| formula | case | method | E_a from the adsorbed reactant [eV] |
|---|---|---|---|
| SiOC(CH₃)(CHC(CH₃)(O))* → acac* + Si* on the Ru(101̄5) surface | acac: acetylacetonate | RPBE//rev-vdW-DF2 | 0.50 |